{"compound": "NbWS4", "space_group": "P-6m2", "method": "PBE+D3(BJ)", "remark": "doubtful", "density of states within about 0.4 eV of the Fermi level [states/eV per atom]": 0.359}
{"compound": "GaAlNAs", "space_group": "P3m1", "method": "rSCAN", "density of states within about 0.4 eV of the Fermi level [states/eV per atom]": 0.122}
{"compound": "Pd₂CoNiGe₂Si₂", "space_group": "Pm", "system": "2/2 superlattice", "method": "DFT-r2SCAN", "remark": "doubtful: the average over energy may be far from the value at the Fermi level itself, and can even change the other way", "density of states within about 0.4 eV of the Fermi level [states/eV per atom]": 0.287}
{"compound": "TaV", "space_group": "Cmmm", "system": "1 + 1 superlattice", "method": "DFT-PBEsol", "density of states within about 0.4 eV of the Fermi level [states/eV per atom]": 1.541, "Drude plasma energy (mean over directions) [eV]": 7.555, "resistivity times mean free path, ρλ (mean over directions) [10⁻¹⁶ Ω m²]": 4.131}
{"compound": "AgGaSeTe", "space_group": "P3m1", "method": "DFT-PBE", "density of states within about 0.4 eV of the Fermi level [states/eV per atom]": 0.367}
{"compound": "Ti₂NiCu", "space_group": "P4/nmm", "method": "BLYP", "density of states within about 0.4 eV of the Fermi level [states/eV per atom]": 0.821}
{"compound": "NbMoSSe₃", "space_group": "Pmm2", "method": "rVV10", "density of states within about 0.4 eV of the Fermi level [states/eV per atom]": 0.478}
{"compound": "Pt2NiPdSi2", "space_group": "P-4m2", "system": "1 + 1 superlattice", "method": "DFT (LDA)", "density of states within about 0.4 eV of the Fermi level [states/eV per atom]": 0.410}
{"compound": "ThPSe", "space_group": "P4/nmm", "method": "DFT-PBEsol", "remark": "doubtful: the cells may differ in a second way, such as a distortion that only some of them made, so their differences needn't come from the stated change", "density of states within about 0.4 eV of the Fermi level [states/eV per atom]": 0.316}
{"compound": "PdNiTe2Se2", "space_group": "P2/m", "system": "1 + 1 superlattice", "method": "DFT-r2SCAN", "density of states within about 0.4 eV of the Fermi level [states/eV per atom]": 0.446}
{"compound": "Pt", "space_group": "Fm-3m", "method": "WC", "remark": "doubtful", "density of states within about 0.4 eV of the Fermi level [states/eV per atom]": 1.510}
{"compound": "Pb₂GeSn", "space_group": "P4̄m2", "method": "DFT (LDA)", "density of states within about 0.4 eV of the Fermi level [states/eV per atom]": 0.151}
{"compound": "VSe2", "space_group": "P-3m1", "method": "r2SCAN+rVV10", "remark": "not the ground state", "density of states within about 0.4 eV of the Fermi level [states/eV per atom]": 0.491, "spin polarisation near the Fermi level [%]": 52.96, "largest spin moment on one atom [μB]": 1.187}
{"compound": "Au2CuPdIn3Sn", "space_group": "Pmm2", "system": "1 + 1 superlattice", "method": "DFT-PBEsol", "density of states within about 0.4 eV of the Fermi level [states/eV per atom]": 0.356}
{"compound": "TaNbW₂Ge₂Si₆", "space_group": "Pc", "system": "2/2 superlattice", "method": "DFT (LDA)", "density of states within about 0.4 eV of the Fermi level [states/eV per atom]": 0.259}
{"compound": "Ru2RhNiAl4", "space_group": "Pmm2", "method": "SCAN", "density of states within about 0.4 eV of the Fermi level [states/eV per atom]": 0.255}
{"compound": "HfFeNi", "space_group": "Imma", "system": "1 + 1 superlattice", "method": "LAK", "density of states within about 0.4 eV of the Fermi level [states/eV per atom]": 0.813, "spin polarisation near the Fermi level [%]": -33.39, "largest spin moment on one atom [μB]": 2.624}
{"compound": "Ta₂MoWN₄", "space_group": "P6̄m2", "system": "2/2 superlattice", "method": "DFT (LDA)", "density of states within about 0.4 eV of the Fermi level [states/eV per atom]": 0.399}
{"compound": "MoVTeSSe2", "space_group": "P3m1", "system": "1 + 1 superlattice", "method": "rev-vdW-DF2", "density of states within about 0.4 eV of the Fermi level [states/eV per atom]": 0.350, "spin polarisation near the Fermi level [%]": -19.84, "largest spin moment on one atom [μB]": 0.758}
{"compound": "PdPtGeSi", "space_group": "Pm", "system": "2/2 superlattice", "method": "PW91", "density of states within about 0.4 eV of the Fermi level [states/eV per atom]": 0.266}
{"compound": "FeCoPdPtB4", "space_group": "Pm", "system": "1 + 1 superlattice", "method": "DFT (LDA)", "density of states within about 0.4 eV of the Fermi level [states/eV per atom]": 0.313}
{"compound": "Pb₂ZrRuO₆", "space_group": "R3m", "method": "DFT-PBEsol", "density of states within about 0.4 eV of the Fermi level [states/eV per atom]": 0.315, "spin polarisation near the Fermi level [%]": -60.41, "largest spin moment on one atom [μB]": 1.061}
{"compound": "WFe₂Al", "space_group": "Fm3̄m", "method": "DFT-r2SCAN", "density of states within about 0.4 eV of the Fermi level [states/eV per atom]": 0.606, "spin polarisation near the Fermi level [%]": 81.49, "largest spin moment on one atom [μB]": 0.654}
{"compound": "Ni2MnFe", "space_group": "P-6m2", "system": "2 + 2 superlattice", "method": "DFT-PBEsol", "density of states within about 0.4 eV of the Fermi level [states/eV per atom]": 1.347, "spin polarisation near the Fermi level [%]": -9.41, "largest spin moment on one atom [μB]": 2.262}